First-principles data

P substituting for Al at the Σ9 (221)[1-10] symmetric tilt grain boundary in CsCl-type RuAl, one solute atom per 0.80 nm² by RPBE (remark: not checked against measurements) → Rice-Wang change in the work of separation per solute atom (negative if embrittling) (solute at its most stable site on either fracture surface) -0.35 eV
wurtzite ZnO containing 66.7 at.% magnesium relative to total cations, (0001) film at +2% biaxial strain, one quasi-random Mg32Zn16O48 cell, uniform polarization reversal through the layered hexagonal structure by r2SCAN+rVV10 → volume per cation site (at the transition state) 21.04 Å³, c/a ratio (at the transition state) 1.325, theoretical band gap (at the transition state) 2.9 eV
aqueous Si-O scission with H2F3⁻ as the etching species (Si(OH)F2-OSiH3 cluster for SiO2), 3 further explicit waters, etchant at 1 mol/L, an alternative to the lowest path found, associative path by LC-ωPBE-D3(BJ)/SMD//B3LYP-D4 (remark: this method missed its lab check) → Gibbs energy barrier at 25 °C (largest rise from the reactants or any minimum reached first) 33.1 kJ/mol
amorphous Ga-Zn mixed oxide with a molar Ga-to-Zn ratio of 5:1, O atom (neighbours Ga at 1.84 Å (which has 4 O), Ga at 1.86 Å (3 O), Ga at 1.94 Å (5 O); 3.21 Å from the defect) at an O vacancy holding one H (charge 0; as H on metal; the missing O was bonded to 3 Ga; nearest metals Ga at 1.6 Å, Ga at 1.8 Å, Ga at 2.0 Å, Ga at 3.5 Å and Ga at 3.5 Å) by LAK on r2SCAN geometries (remark: not checked against measurements; a learned potential made the glass; the structure isn't a minimum in HSE06; this form is never the stable one in HSE06) → isotropic ¹⁷O hyperfine coupling -42.8 MHz, principal ¹⁷O hyperfine value (smallest in size) -29.5 MHz, principal ¹⁷O hyperfine value (middle in size) -29.9 MHz, principal ¹⁷O hyperfine value (largest in size) -69.1 MHz
Si-site-doped SiGe (F-43m) with 8.7×10²⁰ Bi atoms per cm³ (3.7% of that sublattice), ordered alloy, periodic array of neutral dopants, at the undoped r2SCAN lattice, no spin-orbit coupling by TASK on r2SCAN geometries (remark: not checked against measurements) → shift on doping of the lowest level into which the conduction band edge splits -0.103 eV, spectral weight of the lowest level into which the conduction band edge splits 87 %, shift on doping of the second-lowest level into which the conduction band edge splits 0.276 eV, spectral weight of the second-lowest level into which the conduction band edge splits 11 %
gaseous AuS⁺, cation of: gold monosulfide by ωB97M-V//ωB97X-D3(BJ) → ground-state spin multiplicity 3
alpha-quartz SiO2 (P3221), C on O's site, charge -1, spin 1/2, about C1 symmetry, nucleus: O with 2 Si at 1.60 to 1.62 Å, 3.49 Å from the atom with the most spin by hybrid DFT (HSE06) → principal ¹⁷O hyperfine value (smallest in size) -2.82 MHz, principal ¹⁷O hyperfine value (middle in size) -2.86 MHz, principal ¹⁷O hyperfine value (largest in size) -5.08 MHz, core-polarization part of the isotropic ¹⁷O hyperfine coupling 0.36 MHz
reaction SiCH3* → CH3* + Si* on Si-terminated hexagonal MoSi2(10-11) by harmonic transition-state theory on RPBE//rev-vdW-DF2 → log10 of the forward rate constant in s⁻¹ (200 °C) -4.2, log10 of the forward rate constant in s⁻¹ (300 °C) -1.3, log10 of the forward rate constant in s⁻¹ (400 °C) 0.7, log10 of the backward rate constant in s⁻¹ (300 °C, per site at unit coverages) 0.2
previously adsorbate-free (100) face of MgO loaded with 2.8 HBr per square nanometer, 1.41 nm² cell by r2SCAN+rVV10 (remark: a rebuilt layer, which a real surface needn't reach) → number of broken back bonds in the cell 4
wurtzite AlN with Zn on 16.7% of the cation sites and Hf on 16.7% of the cation sites, stress-free, one quasi-random Al32Zn8Hf8N48 cell by DFT (LDA) → longitudinal sound speed along c at open circuit 7.42 km/s
polar Pca2_1 Hf0.5Zr0.5O2(001) slab between the (110) faces of two tungsten electrodes shorted together, 8 cation planes thick, ordered alloy, bcc W strained to fit the film, abrupt single-domain model, polarization counted from cubic fluorite, with W in place of all the outermost cations and 1 O added for each outermost cation at its top interface by r2SCAN+rVV10 (remark: not checked against measurements) → difference between the polarities in the two interfaces' mean electron barrier (polarized up minus down) -0.67 eV, energy difference between the polarities (polarized up minus down) -0.36 J/m², voltage on the top electrode that makes both polarities equally stable (to first order) 0.34 V
vitreous HfO2, reaction Hf-O + NH3 → Hf-NH2 + H-O of one molecule with one Hf-O bond, at one 1.92 Å bond picked for a low transition state and for a low product, with the attacked Hf bonded to 7 O, and the leaving O to 2 Hf at an angle of 113° to the bond, at the transition state by r2SCAN+rVV10 (remark: a learned potential made the glass; other bonds change too; the attacked bond doesn't fully break) → Bader charge of the attacked Hf 2.63 e, Bader charge of the leaving O -1.31 e, Bader charge of the molecule's N -1.45 e, Bader charge of the transferred H 0.62 e
gaseous Te(iPr)F, name: fluoro(isopropyl)tellurium by ωB97X-D3(BJ) → Hirshfeld charge on the Te atom 0.24 e, Hirshfeld charge on the isopropyl ligand -0.01 e, Hirshfeld charge on the F atom -0.23 e
otherwise clean (110)-oriented GaAs surface, reaction PH3(g) + CH3* → PH2* + CH4(g) (exchange with a surface group; the molecule's H atom bonds to the surface group's C atom, and the rest of the molecule stays on the surface) at a surface Ga atom, a neighbouring As bears H, 1.35 nm² cell by r2SCAN+rVV10 (remark: not checked against measurements) → activation barrier (from the adsorbed state) 1.19 eV, transition-state energy (relative to the separated reactants) 0.29 eV, reverse barrier (from the adsorbed products) 1.23 eV
Pu2C3-type La2C3 by DFT (r2SCAN) → lattice constant a 8.836 Å [measured: a = 8.82 Å (Pu2C3 type)]
dissociation of adsorbed AlHCl into adsorbed AlCl and H on Cu(111) by RPBE//rev-vdW-DF2 (remark: this method puts whole depositions too far uphill) → reaction energy (each species adsorbed separately) -0.27 eV
bare Co(0001), reaction Hacac → acac* + H* (by O-H scission; Hacac = acetylacetone (enol)), 0.84 nm² cell, gas at 10 Pa by transition-state theory on rev-vdW-DF2//r2SCAN+rVV10 (remark: this method missed its lab check on sticking probabilities; with estimated vibrations) → log10 of the rate constant of the reaction from the adsorbed state in s⁻¹ (250 °C) 8.4
Al-terminated γ-TiAl(110) with one Al atom replaced by In at a depth of 2.7 Å, indices of the four-atom cell by RPBE on rescaled rev-vdW-DF2 geometries (remark: the same calculation in rev-vdW-DF2 missed its lab check on pure metals) → substitution energy (In taken from gaseous InH3 minus 3/2 H2, Al returned to solid Al) -1.01 eV, segregation energy (from the like site 5.5 Å deep, negative if this site is favored) -0.02 eV
rutile TiO2 with 2 Al for Ti and 1 O vacancy in 8 formula units, lowest arrangement found, (101) film clamped to the lattice of RuO2, space group P1, the ideal rutile cell's axes, single domain at 0 K and fixed strain by DFT (LDA) (remark: the same calculation in r2SCAN+rVV10 missed its lab check; undoped rutile TiO2 comes out much too soft) → mean static permittivity 43.8, static permittivity normal to the film 59.1, static permittivity along a 33.6, static permittivity along b 31.7, static permittivity along c 66.2
reaction 1/2 [IrCl3]2(g) + 1/2 B2H6(g) → Ir(s) + BCl3(g) + 3/2 H2(g) by r2SCAN+rVV10//rev-vdW-DF2 (remark: this method missed its lab check, putting depositions too far uphill) → electronic reaction energy -3.35 eV, reaction free energy with each gas at 1 bar (200 °C) -4.36 eV, reaction free energy with each gas at 1 bar (300 °C) -4.52 eV, reaction free energy with each gas at 1 bar (400 °C) -4.70 eV
reaction Mo(N(CH3)2)4* → Mo(CH3NCH2)(N(CH3)2)3* + H* on Mo(110) precovered with 9.1 NH per nm², 1.75 nm² cell by rev-vdW-DF2 (remark: this method missed its lab check on clean surfaces' barriers; the layer rearranges into a higher form than its reference, and a lower one may exist) → activation barrier from the adsorbed reactant 0.45 eV, energy of the transition state relative to the gas-phase reactant -0.81 eV, energy of the transition state less that on the clean surface, both relative to the gas 2.80 eV
(Y, Ta) co-doped BaTiO3 perovskite (1 Y and 1 Ta on Ti sites per 8 f.u.), lowest arrangement found, stress-free, space group Cm, pseudocubic axes a ≤ b ≤ c by PBEsol on r2SCAN+rVV10 geometries (remark: not checked against measurements) → mean Born effective charge of O along a -2.92 e, mean Born effective charge of O along b -2.92 e, mean Born effective charge of O along c -2.71 e
R3m-structured InGaZnO4 with 7.7×10²⁰ Hf atoms per cubic centimeter in place of 6.25% of its Ga atoms, crystal with Ga and Zn in separate layers, periodic array of neutral dopants, at the undoped r2SCAN lattice, no spin-orbit coupling by DFT (r2SCAN) (remark: the same calculation in HSE06 missed its lab check) → Fermi level above the valence band edge 2.770 eV, rise of the absorption edge 1.030 eV, optical effective mass of the electrons 0.397 m_e, unscreened plasma energy 1.63 eV
the reaction CH3F* → CH3* + F* on Si-terminated tetragonal WSi2(112) by rev-vdW-DF2 (remark: not checked against measurements) → reaction energy (each species adsorbed separately) -3.10 eV
ZnO, carbon-for-oxygen substitution, charge 0, spin 1, about C1 symmetry, nucleus: Zn with 3 O at 1.96 to 1.98 Å and 1 C at 2.05 Å, 2.05 Å from the atom with the most spin by r2SCAN on HSE06 geometries (remark: the isotropic part lacks core polarization) → isotropic ⁶⁷Zn hyperfine coupling a 18.8 MHz, axial ⁶⁷Zn hyperfine coupling b (A∥ = a + 2b) 5.33 MHz
ZnGaInO4 (P2/m), nitrogen in an interstitial position, Ga and Zn ordered in rows, charge +1, spin 1, about Cs symmetry, nucleus: O with 1 Ga at 1.93 Å and 3 In at 2.19 to 2.23 Å, 2.66 Å from the atom with the most spin by PBEsol on HSE06 geometries (remark: this charge is never the stable one) → isotropic ¹⁷O hyperfine coupling a -6.54 MHz, axial ¹⁷O hyperfine coupling b (A∥ = a + 2b) 1.97 MHz, quadrupole coupling eQVzz/h of ¹⁷O 1.04 MHz, net spin on the atom (in its Voronoi cell) 0.047 electrons
BaTiO3 in its perovskite form, stress-free, space group R3m, pseudocubic axes a ≤ b ≤ c by r2SCAN+rVV10 (remark: not checked against measurements) → mean polar displacement of Ti along a 0.106 Å, mean polar displacement of Ti along b 0.106 Å, mean polar displacement of Ti along c 0.108 Å
aqueous-phase reaction between Si(OH)3(NHBH2) and H3PO4 giving Si(OH)3(OP(O)(OH)2) and BH2(NH2), undissociated molecules at 1 mol/L in pure water, no explicit solvent by LC-ωPBE-D3(BJ)/SMD//B3LYP-D4 (remark: checked against only a few measurements) → Gibbs energy of reaction at 25 °C -50.1 kJ/mol
interstitial O in amorphous In-Ga-Zn oxide (In:Ga:Zn = 2:1:2), at a site where it rests at charge 0 as a peroxide ion, with O bonded to Ga at 2.05 Å, In at 2.24 Å, and O bonded to Ga at 1.91 Å, In at 2.21 Å by hybrid DFT (HSE06) (remark: a learned potential made the glass; not checked against measurements, and a related check on crystals missed; one site in one model) → transition level above valence band (0/-2) 1.68 eV
gas-phase dissociative ionization e⁻ + HfF(NMe2)2 → Hf(NMe2)2 + F⁺ + 2 e⁻ by PBE0-D3(BJ)//ωB97X-D3(BJ) (remark: not checked against measurements) → thermochemical threshold energy at 0 K 24.17 eV
Si(111):H with one H per top Si, etch step (*Si)GeCl3 + H(g) → *Si• + GeHCl3(g) (H• breaking the last Ge-Si back bond, from the Ge side), 1.15 nm² cell by HSE06-D3(BJ)//r2SCAN+rVV10 with a CCSD(T) cluster correction (remark: not checked against measurements; its electronic state is in doubt) → reaction energy (from the separated reactants to the adsorbed products, before desorption) -0.80 eV, desorption energy of the gaseous product 0.41 eV
half-slipped configuration for 1/6[11-2] slip on (111) in a random fcc Cu0.917Ge0.083 alloy, without segregation by DFT (r2SCAN) (remark: rough) → expansion normal to the fault 0.05 Å